First-principles data

| compound | space group | system | method | atomic volume [Å³/atom] |
|---|---|---|---|---|
| RbCsSe | #216 | - | PBEsol | 45 |
| Zn₄Ca₄SiGe₃ | #44 | - | PBEsol | 21 |
| In₃TiSc₂ | #123 | - | MACE-MPA-0 (machine-learned potential) | 21 |
| ScFBrI | R3m | - | HSE06+D3(BJ) | 22 |
| Ta6CSb | R-3 | - | r²SCAN | 17 |
| ordered PtI₀.₅Br₁.₅ | #1 | -3% equibiaxial strain in (001) | PBEsol | 28 |
| AuAgCs₂Te₂ | #187 | - | BEEF-vdW | 40 |
| ScBaSiF | #129 | - | MACE-MPA-0 (machine-learned potential) | 25 |